DFT results

formula, system, method, remark, shortest Pt–Pt bond length [Å], longest Pt–Pt bond length [Å], d(Pt–Cl_ads) [Å]
clean (111) surface of platinum, "surface Pt atom (bonded to 9 Pt, and to Cl of the adsorbate; level with the adsorbate-free surface's top heavy atom; one of 4 alike) beside the adsorbed product of the step SiH2Cl2 → SiH2Cl* + Cl*, adsorption density 0.94 nm⁻²", r²SCAN+rVV10, the program warned about the relaxation's electronic state; the product may have lower forms, 2.66, 2.98, 2.47